When Nb3Ni in Pm-3n is calculated with SevenNet-l3i5 (machine-learned potential), the shear modulus (Hill average) is 54.36 GPa, the Young's modulus (Hill average) is 148.5 GPa, the elastic constant C11 is 295.5 GPa, the elastic constant C12 is 129.5 GPa, the elastic constant C44 is 40.69 GPa and the Poisson's ratio (Hill average) is 0.366.

We ran PET-MAD-S 1.6 (machine-learned potential) on BeZnSi2Sb4 in I-4 and found that its lowest optical phonon at the zone centre (negative if imaginary) is 72.82 cm⁻¹.